α-quartz silicon(IV) oxide, interstitial Zn atom (Zn_i), with the pure elements as reservoirs | r2SCAN with HSE06 band edges (remark: a lower state may be missing; an unsure finite-size correction; not checked against measurements) | ΔH_f (E_F = E_VBM + E_g/2): 2.59 eV | energetically most favorable charge state, Fermi level halfway between VBM and CBM: 2 e
interstitial C at the asymmetric 104° grain boundary (2 -3 5)/(-1 0 -1) in MnP-type NiSi, site ranked 18 of 147 from the most stable by a learned potential, 0.79 solute atoms per nm² | LAK + Landauer transport (remark: the same calculation in r2SCAN missed its lab check on pure metals' clean boundaries; may depend on the cell's size; may not be converged) | excess specific resistance relative to the clean boundary: 0.11 fΩ m² | specific resistance: 2.12 fΩ m² | electron reflection coefficient R (mean), (2 -3 5) side incidence: 54.1 % | electron reflection coefficient R (mean), (-1 0 -1) side incidence: 57.3 % | area-normalized Landauer conductance: 0.2634 ×10¹⁵ S/m²
reaction Co(CH2CHCH2)(CO)3(g) + Si2H6(g) → Co(SiH3)(CO)3(g) + SiH3CH2CHCH2(g) | PBE0-D3(BJ)//ωB97X-D3(BJ) (remark: not checked against measurements) | H(products) − H(reactants) at 298 K: 35.1 kJ/mol
single substitutional Hf impurity in the surface plane of Ti(0001) | r2SCAN+rVV10 on rescaled rev-vdW-DF2 geometries (remark: the same calculation in rev-vdW-DF2 missed its lab check on pure metals; magnetic, but relaxed without spin; reference state: magnetic, but relaxed without spin) | ΔE_seg (this site minus the equivalent site at 4.5 Å depth): -0.14 eV
gas-phase dissociative electron attachment e⁻ + SiEt2Cl → SiEt2⁻ + Cl | PBE0-D3(BJ)//ωB97X-D3(BJ) (remark: not checked against measurements) | thermochemical threshold E_th(0 K): 3.34 eV
perovskite-type SrTiO3/BaTiO3 superlattice with (110) interfaces, 1 and 3 cation planes in turn, stress-free, space group Pm, pseudocubic axes a ≤ b | DFT-LDA (remark: not checked against measurements; the cell is polar, so this may be a frozen ferroelectric's response; omits the quantum motion that keeps real SrTiO3 non-polar) | ionic polarization calculated from formal charges: 15.5 μC/cm²
gaseous Htriaz, name: 1,3-diisopropyltriazene | r2SCAN-D4//ωB97X-D3(BJ) (remark: not checked against measurements; more diffuse functions might bind the anion more; the ion is at best metastable) | negative-ion vertical detachment energy: 0.18 eV
stepped Si(001)-(2×1) with rebonded SB steps, H-terminated except at the reaction site, reaction PH3(g) → PH2* + H* (dissociative adsorption) at the two atoms of the upper terrace's last dimer (bare Si and bare Si), 4.73 nm² cell | RPBE//r2SCAN+rVV10 (remark: not checked against measurements) | pre-reaction adsorption energy, negative when bound: -0.53 eV | energy of the product relative to the separated reactants: -1.88 eV
molybdenum monophosphide in P-6m2, freestanding 0.56 nm (10-10) film, 4 atomic layers, unlike faces with the top one P-terminated | RPBE on rescaled r2SCAN geometries (remark: not checked against measurements) | energy ΔE above the bulk crystalline phase (T = 0 K): 0.615 eV per atom | surface excess energy based on nominal area at 0 K: 1.89 J m⁻²
Cl/C54-TiSi2(111) (Si-terminated, 17.6 preadsorbed Si/nm²), 1.36 nm² cell | r2SCAN+rVV10//rev-vdW-DF2 (remark: the same calculation in rev-vdW-DF2 missed its lab check on clean surfaces; the surface itself rearranges; the layer rearranges into a lower form than its reference; the layer has a lower arrangement that the search missed; the search may have missed a lower arrangement of the layer) | adsorption energy E_ads (negative = bound): -3.95 eV | adsorption energy difference from the bare surface (positive if weaker): -0.63 eV
ferroelectric orthorhombic hafnium(IV) oxide, C–vacancy defect pair (CO–VO), in its lowest form at each charge | r2SCAN meta-GGA (remark: not checked against measurements) | relaxation volume for q = -4, E_F at the VBM: 11.7 Å3 | V_rel (q = -4, E_F = CBM): 4.6 Å3 | dΔE_f/dε for (001) in-plane biaxial strain (positive in tension), q = -4, ε_F = 0 at the VBM: -134 meV/% | formation energy strain slope, uniaxial tension ∥ [100], q = -4, E_F − E_VBM = 0: 90 meV/%
wurtzite aluminium nitride, N self-interstitial (N_i), charge +2, spin 1/2, about C1 symmetry, nucleus: Al with 4 N at 1.82 to 1.93 Å, 1.93 Å from the atom with the most spin | HSE06 hybrid DFT (remark: the isotropic part lacks core polarization) | ²⁷Al principal hyperfine constant A_ii (smallest in magnitude): 2.49 MHz | aluminum-27 A-tensor principal value ranked second by magnitude: 3.01 MHz | largest-magnitude principal component of A(²⁷Al): 12.1 MHz
aqueous conversion of [Sb(C2H3O2)(OH)2(H2O)] (square pyramidal, singlet, ligand bound by 2 carboxyl O) to [Sb(C2H3O2)(OH)2(H2O)2] (square pyramidal, singlet, ligand bound by 1 carboxyl O), balanced by liquid water; ligand, in any protonation state: acetate | ωB97M-V/SMD//B3LYP-D4 with 12 explicit outer waters and a learned potential's vibrations (remark: not checked against measurements; unsure by about 10 kJ/mol) | change in standard Gibbs free energy at 25 °C: 13.0 kJ/mol
amorphous In-Ga-Zn oxide (In:Ga:Zn = 4:2:3), In atom (bonded to 6 O at 2.08 to 2.34 Å), defect-free, quenched sample 4 | r2SCAN meta-GGA (remark: such values missed their lab check, which had only other elements; a learned potential made the glass; the sign means little, as η is near 1) | ¹¹⁵In quadrupolar coupling constant C_Q: 199 MHz | electric-field-gradient (EFG) asymmetry η: 0.90
ZnClBr⁺ → ZnBr⁺ + Cl (gas phase) | ωB97M-V//ωB97X-D3(BJ) (remark: not checked against measurements) | ΔE_diss(0 K): 2.13 eV
amorphous form of InGaZnO4, O atom (bonded to 1 In and 3 Zn; 2.86 Å from the defect) at an O vacancy (charge +2; the missing O was bonded to 1 Ga and 2 Zn; nearest metals Zn at 1.9 Å, Ga at 2.1 Å, Zn at 2.6 Å, Zn at 2.8 Å and Zn at 3.3 Å) | r2SCAN meta-GGA (remark: such values missed their lab check; a learned potential made the glass; the sign means little, as η is near 1) | ¹⁷O C_Q: 1.99 MHz | electric-field-gradient (EFG) asymmetry η: 0.90
AlF3_ads on molybdenum (321) | RPBE//rev-vdW-DF2 (remark: the same calculation in rev-vdW-DF2 missed its lab check) | adsorption energy E_ads (negative = bound): -1.95 eV | energy of formation from Al(s), HF(g) and H2(g): -5.46 eV
rupture of the Si–O bond of SiF3-OSiH3 (a molecular model of SiO2) by H2PO4⁻-assisted water attack in aqueous medium, 3 further explicit waters, etchant at 1 mol/L, associative path | ωB97M-V/SMD//B3LYP-D4 (remark: this method missed its lab check) | gas-phase electronic energy component of the Gibbs free energy of activation at 25 °C: -10.8 kJ/mol | implicit solvation contribution to the free energy barrier at 25 °C: 66.9 kJ/mol | zero-point component ΔE_ZPE of the Gibbs activation energy at 25 °C: -4.1 kJ/mol | thermal contribution to the activation enthalpy (excluding zero-point energy) at 25 °C: -0.7 kJ/mol | entropy correction (-TΔS) to the Gibbs activation energy at 25 °C: -0.6 kJ/mol
a free-standing (110) film of 6 cation layers cut from tetragonal (P42/nmc) Hf0.5Zr0.5O2, indexed on a 3.6 × 3.6 × 5.2 Å cell, Hf and Zr in alternate planes, at -3% biaxial strain, bare | r2SCAN on r2SCAN+rVV10 geometries (remark: not checked against measurements; it may have no barrier to the lower form; only metastable) | surface formation energy (mean of both faces, relative to the equally strained crystal): 1.68 J m⁻² | total energy referenced to the zero-strain bulk monoclinic phase (space group P21/c): 656.8 meV per cation | size of the vacuum-level shift from one face to the other: 0.00 eV
S substituting for Ru at the Σ5 (310)[001] symmetric tilt grain boundary in RuAl with the CsCl structure, one solute atom per 0.84 nm² | RPBE (remark: not checked against measurements) | change in Griffith work of interfacial separation per solute atom (Rice-Wang, negative if embrittling), solute at the energetically preferred site on either fracture surface: -1.84 eV
bare TaC(100), surface Ta atom (bonded to 5 C; 0.2 Å below the surface's top heavy atom; one of 13 alike) | r2SCAN ΔSCF on r2SCAN+rVV10 geometries (remark: its lab check passed, but had no case like this) | Ta 4f7/2 core-level shift with respect to the substrate line: -0.10 eV | Ta 4f7/2 CLS in the initial-state approximation, relative to the substrate peak: -0.08 eV | ΔBE_final(Ta 4f7/2) vs. substrate peak: -0.02 eV
CH3NC(CH3)NCH2_ads on ruthenium (10-15) | rev-vdW-DF2 | d(C_ads–Ru_surf), shortest: 2.25 Å | d(N_ads–Ru_surf), shortest: 1.92 Å | max. C-N bond length (adsorbate): 1.47 Å | length of the C–C bond in the adsorbed state: 1.50 Å
magnesium monoxide in Fm-3m, interstitial Fe atom (Fe_i), charge +2, 4 unpaired electrons | r2SCAN + T-matrix (remark: not checked against measurements; the defect's scattering is probably a little low; a weak resonance can come from the cell's size; leaves out scattering by the defect's spin or reorientation; rough, as an atom is too loosely held to be harmonic) | phonon-scattering resonance frequency f_res: 1.7 THz
amorphous In-Ga-Zn-O (In:Ga:Zn = 2:1:2), In atom (with a share of the trapped electrons; neighbours O at 2.15, 2.15, 2.17 and 2.20 Å; nearest metal Zn at 2.73 Å; 1.88 Å from the defect) at an O vacancy (charge 0; the missing O was bonded to 1 In, 1 Ga and 2 Zn; nearest metals Zn at 1.5 Å, Ga at 1.7 Å, In at 1.9 Å, Zn at 2.6 Å and Zn at 3.6 Å) | r2SCAN meta-GGA (remark: a learned potential made the glass) | increase in s-electron count within the atomic sphere relative to the same atom without the defect: 0.06